Calculated properties

## LaAu$_{3}$Ge(010) surface (space group Cm, no. 8), film thickness 13.0 Å
v2-sregTM results
calculated band gap E$_{g}$: 0.00 eV

## Ag$_{5}$Cu$_{4}$(010) surface (space group Fmmm, no. 69), film thickness 8.1 Å
optPBE-vdW results
calculated band gap E$_{g}$: 0.00 eV

## MgCd$_{3}$Zn$_{2}$S$_{6}$, slab cut parallel to the (10$\bar{1}$0) plane, thickness ≈ 12 Å, indexed as {11-20} in the underlying hexagonal cell, Se substituted for the outermost S
PBEsol results
calculated band gap E$_{g}$: 2.06 eV

## Y$_{3}$ScC$_{2}$Se$_{2}$(11$\bar{2}$0) surface (space group P3m1, no. 156), film thickness 3.7 Å
HSE06 results
calculated band gap E$_{g}$: 1.88 eV

## Pd$_{3}$CuIn$_{2}$(110) surface (space group P4/mmm, no. 123), film thickness 4.6 Å
r2SCAN results
calculated band gap E$_{g}$: 0.00 eV

## YbAl$_{2}$Si$_{2}$(11$\bar{2}$0) surface (space group P$\bar{3}$m1, no. 164), film thickness 8.3 Å
HSE06 results
remark: doubtful
calculated band gap E$_{g}$: 0.40 eV

## RbICl(100) surface (space group P$\bar{1}$, no. 2), film thickness 4.6 Å
HSE06 results
calculated band gap E$_{g}$: 3.04 eV

## Zr$_{2}$RuZn (space group P4/mmm, no. 123)
HISS results
calculated band gap E$_{g}$: 0.00 eV